DFT results

## t-hafnia, Nb atom occupying a Hf lattice site, growth conditions chosen to minimise the dopant's formation energy, chemical potentials of -0.73 eV (Nb) and -3.62 eV (Hf) referenced to the elements
r²SCAN with HSE06 band edges results
remark: not checked against measurements
formation energy with Fermi level at valence band top (charge +1): -3.63 eV
formation energy with Fermi level at valence band top (charge 0): 0.50 eV
formation energy with Fermi level at valence band top (charge -1): 5.03 eV
formation energy with Fermi level in mid gap: -0.45 eV

## reaction Ti(N(CH3)2)3(Cp)* + H* → Ti(N(CH3)2)2(Cp)* + HN(CH3)2* on Si-terminated C49-TiSi2(021) (axes a < c < b)
rev-vdW-DF2 results
remark: the saddle is only one stage's, and another may be higher; DFT didn't follow the whole path
Ti-N distance in the transition state (breaking bond): 2.07 Å
N-H distance in the transition state (forming bond): 1.48 Å
magnitude of the transition state's imaginary frequency (rigid slab): 1045 cm-1
net Bader charge on the adsorbate in the transition state: -0.09 e
zero-point correction to the forward barrier: -0.05 eV

## unsupported ultrathin film of rutile-phase TiO2 (P42/mnm) consisting of 6 cation planes parallel to (100), 2×2 supercell, 3 × (NH substituted for O) per 54 Å² cell on each surface
one-shot HSE06 on r²SCAN+rVV10 orbitals and geometries results
remark: not checked against measurements; sensitive to the arrangement of H; the k-mesh can miss a band edge
ionisation energy (face with the higher vacuum level): 6.68 eV
ionisation energy (face with the lower vacuum level): 6.65 eV

## gaseous MoH2Cl⁺, quintet, rearranged, cation of: chlorodihydridomolybdenum
ωB97X-D3(BJ) results
Hirshfeld charge on the Mo atom: 0.90 e
Hirshfeld charge on each H atom: 0.10 e
Hirshfeld charge on the Cl atom: -0.09 e
Hirshfeld spin population on the Mo atom: 3.69
Hirshfeld spin population on each H atom: 0.05
Hirshfeld spin population on the Cl atom: 0.21

## oxygen vacancy occupied by one hydrogen atom in low-density amorphous InGaZnO4 (ρ = 4.75 g/cm³), H attached to both Ga (1.60 Å) and Zn (2.03 Å), 2.49 Å from the closest O, charge state q = +1
r2SCAN meta-GGA results
remark: a learned potential made the glass; this method's wavenumbers just missed their lab check
highest harmonic wavenumber of H: 1690 cm-1
Bader charge of H: -0.44 e

## amorphous In-Ga-Zn oxide (In:Ga:Zn = 1:3:6), O atom (bonded to 1 In and 2 Zn at 1.89 to 2.05 Å), defect-free, quenched sample 4
LAK on r²SCAN geometries results
remark: such values missed their lab check; a learned potential made the glass; the sign means little, as η is near 1
quadrupole coupling C_Q of ¹⁷O: -3.37 MHz

## Hf(NMe2)4 adsorbed on bare TiN(111), ending in Ti, coverage 0.68 per nm², intact
r²SCAN+rVV10 results
remark: the slab's magnetism is unchecked; the slab's magnetism is probably much exaggerated; at best metastable, as a reacted form is lower in r2SCAN+rVV10
shortest bond from adsorbate N to surface Ti: 2.25 Å
largest change in Hf-N bond length on adsorption: 0.159 Å
largest change in C-N bond length on adsorption: 0.024 Å
largest change in C-H bond length on adsorption: 0.017 Å

## clean, 2×1-reconstructed (001) face of silicon, gain peak (mostly the antisymmetric Si-H stretch of SiH3 bonded to Si) in the infrared difference spectrum (after less before, reacting groups only, field normal to the surface, 20 cm-1 line width) of the step SiH4(g) → SiH3* + H* (at the two atoms of one dimer (bare Si and bare Si)), cell covering 2.4 square nanometres
r²SCAN+rVV10 results
remark: the product may have lower forms
harmonic wavenumber: 2219 cm-1

## single C-for-Ir substitution 3.5 Å under the terminating Si plane of IrSi(011), shortest axis b, longest axis c, carbon relaxes out of the lattice site
RPBE on rescaled rev-vdW-DF2 geometries results
remark: the same calculation in rev-vdW-DF2 missed its lab check on pure metals; a whole plane shifted sideways, so it may depend on the slab's size
substitution energy (C taken from gaseous CH4 minus 2 H2, Ir returned to solid Ir): 4.50 eV

## pristine (110) surface of NiAl, inhibitor layer of aniline (bound by aniline → C6H6N* + ½ H2), cell footprint 0.92 nm²
rev-vdW-DF2//r²SCAN+rVV10 results
remark: r2SCAN+rVV10 missed its lab check on layers' densities and losses
reaction energy per added molecule (from 0 to 1.1 per nm²): -0.46 eV
reaction energy per added molecule (from 1.1 to 2.2 per nm²): -0.61 eV
reaction energy per added molecule (from 2.2 to 3.2 per nm²): -0.59 eV
reaction energy per added molecule (from 3.2 to 4.3 per nm²): -0.57 eV
reaction energy per added molecule (from 4.3 to 5.4 per nm²): 0.80 eV

## beta-gallium(III) oxide, H interstitial defect paired with a N atom occupying an O lattice site, charge 0, at a 3-fold site of O, Cs symmetry, local vibrational mode: the highest of 3, mainly a stretch of N-H
r2SCAN meta-GGA results
share of the mode's kinetic energy (on the defect's H): 0.94
share of the mode's kinetic energy (on the defect's N): 0.06

## amorphous In-Zn mixed oxide with a molar In-to-Zn ratio of 1:3, Zn atom (bonded to 4 O at 1.97 to 2.07 Å), quenched, defect-free, sample ID 4
r²SCAN with semicore states results
remark: such values missed their lab check; a learned potential made the glass
quadrupole coupling C_Q of ⁶⁷Zn: 13.3 MHz